BaAuSn [Imm2] was studied in r²SCAN, where its ⟨ε$_2$^inter⟩ (800–2500 nm) equals 18.
Within r2SCAN+rVV10, Rb$_2$NpPu$_2$Se$_6$ [C2/m] is found to have a formation energy from the elements of -1.76 eV/atom.
Within r2SCAN+rVV10, RbTl$_3$U$_2$Te$_6$ [C2/m] is found to have a Rb 4p PDOS per atom integrated over occupied states of 6.0, a centre of gravity of the occupied Rb 4p states with respect to the top of the valence band of -10.96 eV, a Tl 6s PDOS per atom integrated over occupied states of 1.9, a centre of gravity of the occupied Tl 6s states with respect to the top of the valence band of -4.86 eV, a Tl 6p PDOS per atom integrated over occupied states of 1.1 and a U 6d PDOS per atom integrated over occupied states of 2.4.
Within r2SCAN+rVV10, Eu2YbN2 [P-3m1] is found to have a size of the spin moment per europium atom with spin-orbit interaction included of 6.50 Bohr magnetons, a size of the spin moment per ytterbium atom with spin-orbit interaction included of 0.47 Bohr magnetons and a net spin magnetic moment including spin–orbit interaction of 13.90 μB per formula unit.